| Crystal | Case | Method | Remark | Result |
|---|---|---|---|---|
| perovskite (BaTiO3)_8 containing 6 Ba-site Sr and 6 Ti-site Zr | single SQS, unstressed, space group Cc (No. 9) | DFT (LDA) | not checked against measurements | theoretical VBM–CBM gap 2.93 eV |
| polar orthorhombic (Pca21) HfO2 with Y on 6.25% of the cation sites and W on 3.12% of the cation sites | relaxed lattice parameters and positions (zero stress), one Hf29Y2WO64 SQS, no configurational averaging | HSE06 on r²SCAN+rVV10 geometries | not checked against measurements | theoretical VBM–CBM gap (counting any defect levels) 3.94 eV |
| bilayer of GaSe-type GaInS2 (S-Ga-In-S from the bottom) on PtSe2 in AbC AccA stacking | atomic planes listed from the bottom, A/B/C for anions, layers strained to share one in-plane unit cell | HSE06 on r²SCAN+rVV10 geometries | not checked against measurements | theoretical VBM–CBM gap 1.96 eV |
| ZrSSe (Se-Zr-S from the bottom) on ZrSe2 bilayer in AbC BcA stacking | atomic planes listed from the bottom, A/B/C for anions, layers strained to share one in-plane unit cell | r²SCAN+rVV10 | not checked against measurements | theoretical VBM–CBM gap 0.65 eV |
| zinc blende GaN co-doped with 8.33% Zn and 8.33% Sn on the cation sites | relaxed lattice parameters and positions (zero stress), one Ga40Zn4Sn4N48 SQS, no configurational averaging | HSE06 on r²SCAN+rVV10 geometries | this method missed its lab check | theoretical VBM–CBM gap (counting any defect levels) 2.10 eV |
| Si/Ce co-substituted HfO2 (monoclinic, P21/c) with cation fractions of 6.25% and 6.25%, respectively | relaxed lattice parameters and positions (zero stress), one Hf28Si2Ce2O64 SQS, no configurational averaging | HSE06 on r²SCAN+rVV10 geometries | not checked against measurements | theoretical VBM–CBM gap (counting any defect levels) 4.01 eV |
| monoclinic ZrO2 (P21/c) with compensating vacancies on 1.56% of the O sites and 6.25 cat.% Al successively filling adjacent cation planes perpendicular to the b axis of the polar phase | fully relaxed Zr30Al2O63 supercell | HSE06 on r²SCAN+rVV10 geometries | not checked against measurements | theoretical VBM–CBM gap (counting any defect levels) 5.18 eV |
| Si/Ce co-doped orthorhombic Pbcn Hf0.5Zr0.5O2 with 3.12% Si and 3.12% Ce on the cation sites | relaxed lattice parameters and positions (zero stress), one Hf15Zr15SiCeO64 SQS, no configurational averaging | DFT-r2SCAN | not checked against measurements | theoretical VBM–CBM gap (counting any defect levels) 2.47 eV |